| Crystal | Symmetry | System | Functional | Remark | Result |
|---|---|---|---|---|---|
| LaAl3O6 | C2/c | (001) surface, 10.9 Å film | HISS | doubtful: it includes the strain energy of another functional's geometry | surface energy σ 1.7 J/m2 |
| trigonal Ti5NbCN5 | P3m1 | neutral N antisite on the C site, 48-atom supercell | r²SCAN | - | DOS near EF (about ±0.4 eV) 0.379 states/eV per atom |